| Compound | Space group | Functional | Bulk modulus B [GPa] |
|---|---|---|---|
| Ti3VC2N2 | R3m | GFN1-xTB (tight binding) | 246 |
| YScN2 | P4/mmm | SevenNet-0+D3(BJ) (machine-learned potential) | 196 |
| Nb8As7P | P1 | PET-OMAD-S (machine-learned potential) | 158 |
| Mn2Fe2Co10NiPd | I4/mmm | PET-OMat-S (machine-learned potential) | 113 |